Simulation summary

amorphous SiO₂ with 4.1 OH/nm², reaction [C4H10O3P]* + Mo(cht)(CO)3 → [C4H10O3P]Mo(cht)(CO)2* + CO (Mo(cht)(CO)3 = tricarbonyl(cycloheptatriene)molybdenum) at a full inhibitor layer of butylphosphonic acid (bound by BuPO3H2 + OH* → PC4H10O3* + H2O; 3.4 per nm²), 10 Pa gas pressure, 1.45 nm² cell | transition-state theory on rev-vdW-DF2//r2SCAN+rVV10 (remark: not checked against measurements; one patch of a glass that a learned potential made; the separated products may be too high; the slab has a lower form; with estimated vibrations) | Arrhenius activation energy for desorption of the gaseous product at 250 °C: 0.66 eV | common logarithm of k_des in s⁻¹ for the volatile product at 250 °C: 8.7